First-principles data

Task: estimate the PBEsol ΔSCF on r2SCAN+rVV10 geometries result for a surface Si atom (bonded to 3 Si, and to N of the adsorbate; 0.3 Å below the adsorbate-free surface's top heavy atom) beside intact adsorbed trisilylamine on unpassivated silicon (100) in the p(2×2) tilted-dimer structure (adsorbed at a surface density of 0.85 × 10¹⁴ per cm²) (remark: its lab check passed, but had no case like this; at best metastable, as a reacted form is lower).
Answer: binding energy Eb of the silicon 2p3/2 level with respect to the vacuum level of the surface without adsorbates (calibrated to one measured line) 105.13 eV and ΔBE(Si 2p3/2) vs. the substrate peak 0.79 eV

Q: What does r2SCAN ΔSCF on r2SCAN+rVV10 geometries give for a surface Si atom (bonded to 5 O; 2.0 Å below the adsorbate-free surface's top heavy atom) beside reacted CO2 (inserted into a surface Si-O bond) on dehydrated amorphous SiO₂ with strained, exposed Si sites and 1.4 free OH/nm² (adsorbed at a surface density of 0.69 × 10¹⁴ per cm²) (remark: its lab check passed, but had no case like this; one small patch, and a learned potential made the glass; the surface is metastable, as it has a lower form; other products may be lower)?
A: The binding energy Eb of the silicon 2p3/2 level with respect to the vacuum level of the surface without adsorbates (calibrated to one measured line) is 109.55 eV, the ΔBE(Si 2p3/2) vs. the substrate peak is 0.74 eV, the Si 2p3/2 initial-state shift vs. the substrate line is 0.92 eV and the final-state component of the Si 2p3/2 CLS (referenced to the substrate line) is -0.18 eV.

Task: estimate the PBEsol ΔSCF on r2SCAN+rVV10 geometries result for a Si atom (in Cl5Si2; bonded to 2 Cl and Si, and to O of the surface) of reacted Si2Cl6 (split into Cl5Si2 (on O) and Cl (with no bond to the surface)) on a-HfO₂ functionalized with OH at 6.7 groups/nm² (adsorbed at a surface density of 0.84 × 10¹⁴ per cm²) (remark: its lab check passed, but had no case like this; one small patch, and a learned potential made the glass; other products may be lower).
Answer: binding energy Eb of the silicon 2p3/2 level with respect to the vacuum level of the surface without adsorbates (calibrated to one measured line) 106.73 eV

Q: What does r2SCAN ΔSCF on r2SCAN+rVV10 geometries give for a surface Si atom (bonded to 3 N, and to S of the adsorbate; 1.4 Å below the adsorbate-free surface's top heavy atom) beside reacted atomic S (turned into H2NS (with NH2 from the slab, on Si)) on (0001)-oriented β-Si₃N₄ with surface concentrations of 6.0 × 10¹⁴ NH₂/cm² and 6.0 × 10¹⁴ NH/cm² (adsorbed at a surface density of 0.67 × 10¹⁴ per cm²) (remark: its lab check passed, but had no case like this; other products may be lower)?
A: The binding energy Eb of the silicon 2p3/2 level with respect to the vacuum level of the surface without adsorbates (calibrated to one measured line) is 104.82 eV, the ΔBE(Si 2p3/2) vs. the substrate peak is 0.15 eV, the Si 2p3/2 initial-state shift vs. the substrate line is 0.22 eV and the final-state component of the Si 2p3/2 CLS (referenced to the substrate line) is -0.07 eV.

Task: estimate the PBEsol ΔSCF on r2SCAN+rVV10 geometries result for a surface Si atom (bonded to 2 Co and 3 Si, and to F of the adsorbate; level with the adsorbate-free surface's top heavy atom) beside reacted F2 (split into 2 × F (on Si)) on bare CoSi2(111), ending in a Si-Co-Si trilayer (coverage 0.91 per nm²) (remark: its lab check passed, but had no case like this; other products may be lower).
Answer: Si 2p3/2 BE (vs. EF, one-point calibration to experiment) 99.96 eV and ΔBE(Si 2p3/2) vs. the substrate peak 0.38 eV

Task: estimate the RPBE ΔSCF on r2SCAN+rVV10 geometries result for a Si atom (bonded to 2 H, and to 2 Ru and 2 Al of the surface) of intact adsorbed SiH3 on pristine RuAl (110) facet (adsorbed at a surface density of 1.00 × 10¹⁴ per cm²) (remark: its lab check passed, but had no case like this; partly dissociated, with a bond stretched by over 18%; at best metastable, as a reacted form is lower).
Answer: Si 2p3/2 BE (vs. EF, one-point calibration to experiment) 99.49 eV

Q: What does HSE06 ΔSCF on r2SCAN+rVV10 geometries give for a Si atom (bonded to 4 F, and to O of the surface) of intact adsorbed SiF4 on pristine (0001) facet of α-phase Al₂O₃ (adsorbed at a surface density of 0.73 × 10¹⁴ per cm²) (remark: its lab check passed, but had no case like this; partly dissociated, with a bond stretched by over 18%; a bond of the surface opens)?
A: The binding energy Eb of the silicon 2p3/2 level with respect to the vacuum level of the surface without adsorbates (calibrated to one measured line) is 110.02 eV.

Q: What does HSE06 ΔSCF on r2SCAN+rVV10 geometries give for a surface Si atom (bonded to 3 Ge, and to O of the adsorbate; 2.8 Å below the adsorbate-free surface's top heavy atom) beside reacted H2O2 (split into O (on Si), OH (on Si) and H2O (with OH from the slab, with no bond to the surface)) on Si₀.₅Ge₀.₅(100) with OH and H coadsorbed at the Si and Ge sites, respectively, of every dimer, on alternate sides of the row (adsorbed at a surface density of 0.82 × 10¹⁴ per cm²) (remark: one random arrangement of the alloy; other products may be lower)?
A: The binding energy Eb of the silicon 2p3/2 level with respect to the vacuum level of the surface without adsorbates (calibrated to one measured line) is 104.62 eV and the ΔBE(Si 2p3/2) vs. the substrate peak is 0.89 eV.